Computed values

| compound | symmetry | case | functional | remark | result |
|---|---|---|---|---|---|
| amorphous indium-gallium oxide (2:1 In:Ga) | - | O atom (bonded to 3 In and 1 Ga; 3.95 Å from the defect) at interstitial H (charge -1; as a hydroxyl; nearest metals Ga at 2.4 Å, In at 2.5 Å, In at 2.7 Å, In at 2.9 Å and In at 3.0 Å) | r²SCAN | not checked against measurements; a learned potential made the glass; the structure isn't a minimum in HSE06; it may ionize in a larger cell; metals trap two of the electrons, and in HSE06 such forms are almost never as stable as charge +1; without the cell's charged background, about 0.2 eV higher per unit of positive charge; with the core hole its sign may differ | initial-state O 1s binding-energy shift (relative to its element's mean in the defect-free film) 0.29 eV; initial-state O 1s binding-energy shift (relative to the same atom without the defect) -0.19 eV |
| TMS-functionalized α-cristobalite SiO2(101) with 2.4 O-TMS and 2.4 OH per nm² | - | N atom (in a molecule with no bond to the surface; bonded to 2 H and N; accepting an H bond from O) of intact adsorbed N2H4, adsorbate coverage of 0.61 per nm² | r2SCAN on r2SCAN+rVV10 geometries | one of several forms of this termination | Bader charge of N (ground state) -0.81 e; Bader charge of N (with the core hole, counting its charge) -0.98 e; adsorbate's gain of Bader electrons with the core hole (which overstates the charge transfer) 0.16 |
| amorphous In2O3 | - | In atom (bonded to 6 O; to 5 O without the defect; 2.68 Å from the defect) at interstitial H (charge -1; as a hydroxyl; nearest metals In at 2.6 Å, In at 2.7 Å, In at 2.7 Å, In at 2.9 Å and In at 2.9 Å) | r²SCAN | not checked against measurements; a learned potential made the glass; metals trap two of the electrons, and in HSE06 such forms are almost never as stable as charge +1; includes a lasting rearrangement of the glass; without the cell's charged background, about 0.2 eV higher per unit of positive charge; with the core hole its sign may differ | initial-state In 1s binding-energy shift (relative to its element's mean in the defect-free film) -0.51 eV; initial-state In 1s binding-energy shift (relative to the same atom without the defect) -0.23 eV |
| O vacancy with added F near the interface of monoclinic HfO2(001) on amorphous SiO2 | - | 5.9 Å inside the m-HfO2 layer, measured from interface 1 | r²SCAN | one site in one model; not checked against measurements | binding energy (positive if bound) relative to interstitial F 3.4 Å into the monoclinic HfO2 (Fermi level at the VBM of monoclinic HfO2) 4.00 eV; binding energy (positive if bound) relative to interstitial F 3.4 Å into the monoclinic HfO2 (Fermi level at mid-gap of monoclinic HfO2) 4.00 eV; binding energy (positive if bound) relative to interstitial F 3.4 Å into the monoclinic HfO2 (Fermi level at the CBM of monoclinic HfO2) 0.95 eV |
| Al3Sc | #221 | V_Sc–Br complex, Br adjacent to 12 Al, relative to the defect-free crystal and gas-phase Br2, pure Sc as reservoir for the removed Sc | r²SCAN | not checked against measurements | solution energy (without zero-point energy) 4.34 eV; solution energy (with zero-point energy) 4.35 eV |
| amorphous indium-gallium oxide (1:1 In:Ga) | - | O atom (bonded to 1 In and 2 Ga; to 2 In and 1 Ga without the defect; 1.79 Å from the defect) at an O vacancy (charge +2; the missing O was bonded to 1 In and 2 Ga; nearest metals Ga at 2.1 Å, In at 2.3 Å, Ga at 2.4 Å, Ga at 3.0 Å and In at 3.5 Å) | r²SCAN | such values missed their lab check; a learned potential made the glass | quadrupole coupling C_Q of ¹⁷O 5.03 MHz; field-gradient asymmetry η 0.74 |
| monoclinic Ga2O3 | - | Be dopant on a Ga site neighboring a Be dopant on a Ga site, charge -1, spin 1/2, on the Ga site with 4 O at a mean 1.84 Å and the Ga site with 4 O at a mean 1.84 Å, about Cs symmetry, nucleus: Ga with 6 O at 1.94 to 2.06 Å, 3.22 Å from the atom with the most spin | HSE06 | the isotropic part lacks core polarization | principal ⁶⁹Ga hyperfine value (smallest in size) -0.87 MHz; principal ⁶⁹Ga hyperfine value (middle in size) -2.49 MHz; principal ⁶⁹Ga hyperfine value (largest in size) -2.55 MHz |
| w-AlN | - | Be dopant on an Al site neighboring a Zr dopant on an Al site, charge +1, spin 1/2, about C1 symmetry, nucleus: Zr with 5 N at 2.02 to 2.90 Å, part of the defect, 3.79 Å from the atom with the most spin | r2SCAN on HSE06 geometries | - | net spin on the atom (in its Voronoi cell) -0.001 electrons |